When Si on C's site next to vanadium (V, which isn't a vacancy) on Si's site in 4H-SiC (P63mc) (4H polytype, charge -1, spin 1, on the quasi-cubic site of C and the quasi-cubic site of Si, about C3v symmetry, nucleus: Si with 3 Si at 2.17 to 2.18 Å and 1 V at 2.28 Å, part of the defect, 2.28 Å from the atom with the most spin) is calculated with r2SCAN on HSE06 geometries, the net spin on the atom (in its Voronoi cell) is 0.013 electrons. We ran HSE06 hybrid DFT on interstitial Ni (Ni_{i}) diffusion in Cu2O (Pn-3m, cubic) (path: the lowest for long-range travel, charge +1) (remark: not checked against measurements) and found that its migration barrier is 0.48 eV.